First-principles data

Formula; Symmetry; Functional; States at Fermi level with spin-orbit coupling [per eV per atom]
D03 Cu3Sn; -; DFT-r2SCAN; 0.21
La4AuZn; #62; DFT-r2SCAN; 0.98
Sr3Au8Ga3; #12; DFT-r2SCAN; 0.36
Ge2AsTe3; Immm; r2SCAN+rVV10; 0.47